DFT results

With EAM (force field), we obtain for Ni3Pd2Co3 (space group R3m) a C44 of 50.68 GPa, a νH of 0.341, a longitudinal sound speed in the polycrystalline material of 4.975 km s⁻¹, an aggregate shear-wave velocity VS of 2.447 km s⁻¹ and a Debye characteristic temperature from elastic data of 355.3 K. Calculations on the Fe3B2 (101) surface (space group P4/mbm) (film thickness 7.5 Å) with HSE06 yield a magnetic moment per atom of 1.5 Bohr magnetons per atom. Calculations on the Pd2La2SiAs (11-20) surface (space group P-6m2) (film thickness 6.4 Å) with r2SCAN yield a mean nearest-neighbour distance of 2.642 Å, a film thickness measured between the outermost atomic centers of 4.704 Å and a shortest interatomic contact of 2.355 Å. With r²SCAN+D4, we obtain for Se_O (site 1 of 3) in ZnSiO3 (space group Ibam) (sublattice concentration 1/24) a computed max. energy gap near EF of 3.670 eV and a computed E_LUMO − E_HOMO of 3.670 eV.